Calculated properties

| Crystal | Symmetry | Case | Method | Electronic density of states near the Fermi level (within about 0.4 eV) [states/eV per atom] |
|---|---|---|---|---|
| Bi1 Mg4 Pd1 | C2/c | neutral Mg vacancy defect (4-fold site), 24 atoms per supercell | r²SCAN | 0.329 |